First-principles data

* LaPt2Au3 (P6/mmm): r2SCAN meta-GGA N(EF) with SOC 0.23 per eV per atom
* Pd8Zn (I4/mmm, #139): r2SCAN meta-GGA enthalpy of formation -0.17 eV per atom
* Ba3YB24 (P4/mmm, #123): r2SCAN meta-GGA incompressibility 159 GPa
* YZrNi2 (P2_1/m, #11): r2SCAN meta-GGA plasma frequency ωp 3.18 eV, √⟨v_F²⟩ 3.19 ×10⁵ m/s, bulk resistivity × electron mean free path 16.7 ×10⁻¹⁶ Ω m², smallest principal plasma frequency 2.62 eV, ħω_p (max) 3.56 eV, ρλ along the most favorable axis 14.2 ×10⁻¹⁶ Ω m²
* Tl2PdI2Br4 (C2/m, #12): r²SCAN+rVV10 E_above_hull 9 meV atom⁻¹, cohesive energy (E_coh) 2.58 eV per atom, density 6.47 g/cm3, formation enthalpy with spin-orbit coupling -0.538 eV per atom
* MgSc2V2O8 (C2, #5): r²SCAN+U μ0M 0.14 T
* Sc6Co5Ni (Cmmm, #65): r2SCAN meta-GGA shear elastic modulus 65.2 GPa, modulus of elasticity in tension 161 GPa, Poisson's ratio ν 0.24, density 5.54 g/cm3, bulk modulus 102 GPa, universal anisotropy index (5G_V/GR + KV/KR − 6) 0.03
* PdAu3Zn (P-1, #2): r2SCAN meta-GGA density of states at the Fermi level 0.30 per eV per atom
* Ca2MnPt3Si4 (P-4m2, #115): r2SCAN meta-GGA enthalpy of formation -0.90 eV per atom
* CaYV2O6 (Pc): r²SCAN+U shifted to the HSE06 gap computed absorption edge offset above Eg 0.08 eV, direct-transition absorption onset at α = 10 × 10⁴ cm⁻¹ 2.03 eV, theoretical maximum power conversion efficiency of a 0.5 μm thick solar cell from direct absorption 20.5 %
* C24H35I2NO5 (P1, #1): r²SCAN+rVV10 first-neighbor distance r(H–O) 0.98 Å, first-neighbor distance r(C–H) 1.08 Å, first-neighbor distance r(C–O) 1.21 Å, dNN(C–C) 1.39 Å, first-neighbor distance r(C–N) 1.52 Å, first-neighbor distance r(C–I) 2.18 Å
* ScWMn4 (F-43m, #216): r2SCAN meta-GGA interband ε2 at 3 eV 18, interband ε2 at 5 eV 10
* Ni2PtAu (Pmmm, #47): r2SCAN meta-GGA lightness (L*) 84, redness (a*) 2, CIE b* 5, CIELAB chroma C* 6
* In7AlSb8 (F-43m, #216): r²SCAN+rVV10 principal EFG component Vzz at the Al site 0.00 ×10²¹ V/m²
* Na5FeO4 (Pbca, #61): r²SCAN+U shifted to the HSE06 gap n (E ∥ a, λ = 589 nm) 1.74, refractive index along the b axis at 589 nm 1.72, real part of the refractive index for E ∥ c at 589 nm 1.75
* Zr2MnAu (P4/mmm, #123): r2SCAN meta-GGA V/N 19.4 Å³/atom
* CuCo3(PO4)4 (Pm): r²SCAN+U elastic constant C11 107 GPa, elastic constant C12 1.7 GPa, elastic constant C13 44.9 GPa, elastic constant C22 191 GPa, elastic constant C23 1.5 GPa, elastic constant C33 139 GPa
* SrAl2Te2Se2 (Cccm, #66): r²SCAN+rVV10 shifted to the HSE06 gap n (E ∥ a, λ = 589 nm) 2.67, refractive index along the b axis at 589 nm 2.60, real part of the refractive index for E ∥ c at 589 nm 2.40
* Sr4P2BrCl (P2/m, #10): HSE06 hybrid DFT computed bandgap energy 2.17 eV
* Rb2LuCuCl6 (Fm-3m, #225): r²SCAN + SOC band gap Eg including spin-orbit coupling (r2SCAN) 3.02 eV
* TaPd2 (Immm, #71): r2SCAN meta-GGA reflectance at 450 nm 49 %, reflectance at 550 nm 49 %, reflectance at 633 nm 52 %, reflectance at 650 nm 52 %
* Y2ScRhAl3Si2 (Amm2, #38): r2SCAN meta-GGA maximum ρλ over the transport axes 35.8 ×10⁻¹⁶ Ω m²
* Mg2ZrPd9 (P4/mmm, #123): r2SCAN meta-GGA maximum ρλ over the transport axes 15.7 ×10⁻¹⁶ Ω m²
* C2H4N4O2S2 (P21/c): r²SCAN+rVV10 electron DOS mass mde 7.2 mₑ, electron effective density of states (Nc) at 300 K 4.8e+20 per cm³, energy of the next conduction band above the lowest one 0.00 eV, hole effective mass 11 mₑ, valence band DOS mass 12 mₑ, valence-band effective DOS at 300 K 1.1e+21 per cm³
* Ni(O2)F (C2221): r²SCAN+U density of states at the Fermi level 0.12 per eV per atom
* TlCaFeCl5 (C2/c, #15): r²SCAN+U+rVV10 mh* along b 8.6 mₑ, hole eff. mass (a direction) 9.5 mₑ
* ZnGa3Al4 (Imm2, #44): r2SCAN meta-GGA electron occupation of the 3d subshell per zinc atom 9.9, barycentre of the filled part of the Zn 3d band referenced to the Fermi energy -7.91 eV, electron occupation of the 4s subshell per gallium atom 1.2, barycentre of the filled part of the Ga 4s band referenced to the Fermi energy -5.84 eV, electron occupation of the 4p subshell per gallium atom 2.2, barycentre of the filled part of the Ga 4p band referenced to the Fermi energy -3.75 eV
* TmAgHfS4 (Imma): r2SCAN meta-GGA electron effective mass along the b axis 0.34 mₑ, effective electron mass in the a direction 0.35 mₑ, c-axis electron effective mass 0.78 mₑ
* TiVGeN (P-3m1, #164): r2SCAN meta-GGA principal EFG component Vzz at the Ti site 0.73 ×10²¹ V/m², Ti-site field-gradient asymmetry parameter 0.00, size of the Ti NMR quadrupolar coupling CQ 4.36 MHz, highest nuclear quadrupole resonance frequency of titanium 0.934 MHz, principal EFG component Vzz at the V site -0.33 ×10²¹ V/m², V-site field-gradient asymmetry parameter 0.00
* Ba2Pd6SnSi (C2/m): r2SCAN meta-GGA maximum ρλ over the transport axes 25.8 ×10⁻¹⁶ Ω m²
* BaGeP (P2_1/m, #11): r²SCAN+rVV10 ħω_p (intraband, unscreened) 2.80 eV, lowest bare plasma energy over all polarisations 1.84 eV, lowest plasmon excitation energy 11.44 eV, αs (opaque sample) 67 %, daylight transmittance of a 10 nm film 49 %, spectral width of the indefinite-permittivity range 0.26 eV
* Pm2TbIn3Se6 (C2/m, #12): r²SCAN+rVV10 effective electron mass in the a direction 0.45 mₑ, electron effective mass along the b axis 0.48 mₑ, electron effective mass perpendicular to the ab plane 5.1 mₑ